## Zr2AlN (R-3m, #166), (11-20) surface plane, t_film = 9.6 Å
optB88-vdW results
density of states N(E) averaged over approximately EF ± 0.2 eV: 0.478 states/eV per atom

## As2SSe2 (C2/m, #12)
rev-vdW-DF2 results
median energy of optical excitations: 2.141 eV

## Ba2GeP2 (P21/c), Sn substituting for Ge, 1 in 8
r2SCAN meta-GGA results
substitution energy: 0.33 eV

## InVO4-III, substitutional sodium impurity at the indium site (Na_In), on 1 of 6 sublattice sites
r2SCAN+rVV10 results
total spin magnetic moment of the cell: 2 μ_B
maximum local spin moment: 0.462 μ_B

## AuCuSi (F-43m), (110) surface, 6.1 Å film
DFT (PBEsol) results
density of states N(E) averaged over approximately EF ± 0.2 eV: 0.417 states/eV per atom

## MnAu8Cu2 (C2/m, #12), (001) surface plane, t_film = 12.1 Å
BEEF-vdW results
net magnetic moment μ: 0.38 Bohr magnetons per atom

## Sr5Ga2Sn (Fmmm, #69), neutral gallium monovacancy (VGa), 32-atom cell, chemical potentials of the pure elements
r2SCAN meta-GGA results
defect formation enthalpy ΔHf: 1.41 eV

## L12 Ni3Sn (Pm-3m, #221), substitutional titanium impurity at the tin site (TiSn), Ti doping level: 25%
MGGAC results
density of states N(E) averaged over approximately EF ± 0.4 eV: 0.698 states/eV per atom

## Mo2V2S7Se (P3m1, #156), substitutional chromium impurity at the molybdenum site (Cr_Mo) (site 1 of 2), on 1 of 6 sublattice sites
PBEsol+DMFT results
maximum long-time d-shell magnetic moment in the paramagnetic phase: 0.532 μ_B
largest instantaneous d-electron local moment: 1.947 μ_B

## pyroxene SrCoGe2O6, (001) surface plane, t_film = 10.5 Å
HSE06 hybrid DFT results
net magnetic moment μ: 0.30 Bohr magnetons per atom

## Sc3ZnAl3Si2 (P-62m, #189), (10-10) surface plane, t_film = 11.6 Å
HSE06 hybrid DFT results
work function φ: 3.29 eV

## TaNb2Ru5 (Pbam, #55)
r2SCAN+SOC results
remark: doubtful: it includes the strain energy of another functional's geometry
ΔEf: -0.34 eV/atom

## Ba2NbIrO6 (Fm-3m, #225), substitutional bismuth impurity at the barium site (BiBa), on 1 of 8 sublattice sites
SOGGA11-X results
calculated energy gap between occupied and unoccupied states: 0.000 eV
maximum local spin moment: 0.206 μ_B

## D019 Mg3Y
PBEsol+SOC results
density of states N(E) averaged over approximately EF ± 0.4 eV: 0.781 states/eV per atom

## Sc14HfTi (Amm2, #38), neutral hafnium self-interstitial (Hf_i), simulation box of 32 atoms
HSE06 hybrid DFT results
density of states N(E) averaged over approximately EF ± 0.4 eV: 1.036 states/eV per atom

## In4TeS3 (Pm), neutral Te vacancy, 32-atom cell, from the pure elements
TM results
remark: doubtful: it includes the strain energy of another functional's geometry
defect formation enthalpy ΔHf: 1.62 eV

## AuCuIn2Te4 (I-42m), Pb substituting for Au, 1 in 5
revTPSS results
remark: doubtful: it includes the strain energy of another functional's geometry
substitution energy: 0.22 eV

## LaYGa2 (P4/mmm, #123), substitutional tin impurity at the gallium site (SnGa), on 1 of 16 sublattice sites
HSE06 hybrid DFT results
density of states N(E) averaged over approximately EF ± 0.4 eV: 0.387 states/eV per atom

## RuRhPtAl3 (Amm2)
HSE06 hybrid DFT results
density of states N(E) averaged over approximately EF ± 0.4 eV: 0.165 states/eV per atom

## ZrTi3Te8 (R-3m, #166), 2D form, 3 monolayers
LDA (VWN) results
remark: doubtful
density of states N(E) averaged over approximately EF ± 0.2 eV: 0.388 states/eV per atom

## Ba4Ga3Ge (Pmm2, #25), neutral gallium monovacancy (VGa) (site 2 of 3), simulation box of 32 atoms
r2SCAN meta-GGA results
largest displacement of a host atom: 0.214 Å

## ZrV4Mo (F-43m), neutral V vacancy, 24-atom cell
r2SCAN meta-GGA results
largest displacement of a host atom: 0.176 Å

## Mg2Sc2Co (I4/mmm, #139)
PET-OMat-S (machine-learned potential) results
G_Hill: 30.52 GPa
E_Hill: 76.63 GPa
elastic stiffness c11: 113.7 GPa
elastic stiffness c12: 20.78 GPa
elastic stiffness c13: 38.44 GPa
elastic stiffness c33: 60.33 GPa

## SnZnSSe, Br substituting for Se in a sheet, 11.1% Br
r2SCAN+rVV10 results
calculated largest spacing between adjacent energy levels near the Fermi level: 1.416 eV
calculated energy gap between occupied and unoccupied states: 0.000 eV

## LuSc3Nb4Si4 (I4mm, #107)
HSE03 results
remark: doubtful: it includes the strain energy of another functional's geometry
energy of mixing ΔE_mix (reference states: ScNbSi and LuNbSi, both in space group P4/nmm): 4.367 meV/atom

## HfSnO4 (Pmmm, #47), substitutional lanthanum impurity at the hafnium site (LaHf) (site 2 of 2), on 1 of 4 sublattice sites
r2SCAN meta-GGA results
remark: doubtful: the moment doesn't fit the electron count, so bands are partly filled on this k-mesh
calculated largest spacing between adjacent energy levels near the Fermi level: 2.228 eV
calculated energy gap between occupied and unoccupied states: 0.000 eV

## In4BiSb3 (P-43m, #215)
MACE-MPA-0 (machine-learned potential) results
atomic volume: 36.9 Å³ per atom

## Na2PtS2 (Cmc21), (100) surface, 3.6 Å film
HISS results
electron affinity (EA): 2.61 eV

## W3P2N (R32, #155)
r2SCAN meta-GGA results
ΔEf: -0.10 eV/atom

## GdBiO3 (Cm), neutral O vacancy (site 4 of 4), 30-atom cell, from the pure elements
SevenNet-0 (machine-learned potential) results
defect formation enthalpy ΔHf: 4.10 eV

## Ca2SnGeSe4 (P2/m), neutral Sn vacancy, 32-atom cell, from the pure elements
BEEF-vdW results
remark: doubtful: it includes the strain energy of another functional's geometry
defect formation enthalpy ΔHf: 1.44 eV

## Cs2Al2P2S (C2/m), (010) surface, 5.9 Å film
r2SCAN+SOC results
E_vac − E_VBM: 3.82 eV